Simulation summary

Ag$_4$HgGe$_2$S$_7$ (space group Cc) by DFT-HSE06 → theoretical smallest direct band-gap energy E$_g$,dir 1.67 eV, theoretical E$_g$^SOC 1.62 eV, theoretical lowest direct bandgap including spin-orbit interaction 1.66 eV
NaCa$_2$PuBr$_8$ (space group P2/m) by r2SCAN+U → theoretical smallest direct band-gap energy E$_g$,dir 1.98 eV, theoretical E$_g$^SOC 1.79 eV